Calculated properties

* an isolated pair of neutral Tc and Sn atoms, lowest electronic state found, positive if the Sn end is positive: scalar-relativistic r²SCAN dipole at 2.4 Å internuclear separation -1.86 D